DFT results

compound  system  method  remark  change in centroid energy of an atom's O K-edge absorption on introducing the defect, average of 16 sites [eV]  first-moment (centroid) shift ΔE of the O K-edge absorption versus the same atom in the defect-free host, lowest of 16 sites [eV]  defect-induced shift of the O K-edge XAS centroid for the same atom (highest of 16 sites) [eV]  SD (1σ) of the shift in O K-edge XANES centroid energy over 16 sites [eV]
InGaZnO4 in a low-density amorphous state at 5.24 g/cm³  O atom (of those within 4 Å) whose 1s level changes most at an O vacancy (charge +2)  r²SCAN with half a core hole  such values missed their lab check; a learned potential made the glass; most sites include a lasting rearrangement of the glass  -0.23  -0.64  0.09  0.21